First-principles data

| formula | system | functional | remark | result |
|---|---|---|---|---|
| non-crystalline Ga-Zn oxide of metal composition Ga:Zn = 1:1 | O atom (bonded to 1 Ga and 3 Zn; 3.24 Å from the defect) at an O vacancy holding one H (charge -1; as H on metal; the missing O was bonded to 1 Ga and 2 Zn; nearest metals Zn at 1.5 Å, Zn at 2.1 Å, Ga at 2.7 Å, Ga at 2.9 Å and Ga at 3.4 Å) | r2SCAN | such values missed their lab check; a learned potential made the glass; metals trap two of the electrons | ¹⁷O quadrupolar coupling constant C_Q 1.90 MHz; η (EFG) 0.22 |
| non-crystalline In-Zn oxide of metal composition In:Zn = 2:1 | O atom (bonded to 1 In and 3 Zn; 3.26 Å from the defect) at interstitial H (charge -1; as a hydroxyl; nearest metals Zn at 2.3 Å, Zn at 2.4 Å, Zn at 2.7 Å, In at 2.7 Å and In at 3.0 Å) | r2SCAN | such values missed their lab check; a learned potential made the glass; it may ionize in a larger cell; metals trap two of the electrons, and in HSE06 such forms are almost never as stable as charge +1 | ¹⁷O quadrupolar coupling constant C_Q 2.63 MHz; η (EFG) 0.41 |
| non-crystalline Ga-Zn oxide of metal composition Ga:Zn = 1:5 | O atom (bonded to 4 Zn at 1.94 to 2.11 Å), quenched structure 7, no defects | LAK on r2SCAN geometries | such values missed their lab check; a learned potential made the glass; the sign means little, as η is near 1 | ¹⁷O quadrupolar coupling constant C_Q 1.92 MHz |
| amorphous multicomponent oxide with In, Ga and Zn cations in a mole ratio of 1:4:1 | O atom (bonded to 2 In and 1 Ga; 3.67 Å from the defect) at interstitial H (charge +1; as a hydroxyl; nearest metals Zn at 2.4 Å, In at 2.7 Å, In at 2.8 Å, Zn at 2.9 Å and Ga at 3.2 Å) | r2SCAN | such values missed their lab check; a learned potential made the glass | ¹⁷O quadrupolar coupling constant C_Q 3.45 MHz; η (EFG) 0.19 |